Simulation summary

| Crystal | Space group | Case | Theory | Remark | Result |
|---|---|---|---|---|---|
| Cs4MgZn5Te8 | I222 | - | Meep, on r²SCAN with the gap of HSE06 | - | wire grid polarizer transmission (248 nm) 41 % |
| ordered Cu₂SiSe₀.₅S₂.₅ | P1 | - | Meep, on r²SCAN with the gap of HSE06 | - | wire grid polarizer transmission (248 nm) 41 % |
| CdN₂Ti | Pna2₁ | gap: HSE06, wavelength: 248, period: 100, width: 30, height: 150 | an index that was given by hand | with an index that was given by hand | wire grid polarizer transmission (248 nm) 41 %; real part of the film's complex refractive index at 248 nm 2.78; extinction coefficient k of the film at 248 nm 1.60 |
| Ag4Cd4Ga3AlTe6Se6 | P1 | - | Meep, on r²SCAN with the gap of HSE06 | - | wire grid polarizer transmission (248 nm) 41 % |
| ordered Sr₀.₂₅Ca₀.₇₅Te | Pm-3m | gap: HSE06, wavelength: 248, period: 100, width: 30, height: 150 | an index that was given by hand | with an index that was given by hand | wire grid polarizer transmission (248 nm) 41 %; real part of the film's complex refractive index at 248 nm 2.79; extinction coefficient k of the film at 248 nm 1.60 |
| ordered LiIn₀.₁₂₅Ga₀.₈₇₅Te₂ | P-4 | - | Meep, on r²SCAN+rVV10 with the gap of HSE06 | - | wire grid polarizer transmission (248 nm) 41 % |
| Cd₂Li₁₄Mg₄Si₇Te₂₈Zn | I-4 | gap: HSE06, wavelength: 248, period: 100, width: 30, height: 150 | Meep, on r²SCAN with the gap of HSE06 | - | wire grid polarizer transmission (248 nm) 41 % |
| AgBi8Cu7O8Se2S6 | Pmm2 | - | Meep, on r²SCAN+rVV10 with the gap of HSE06 | - | wire grid polarizer transmission (248 nm) 41 % |
| Ni₃O₉PdPt₂ | P-3 | - | Meep, on r²SCAN+U with the gap of HSE06 | - | wire grid polarizer transmission (248 nm) 41 % |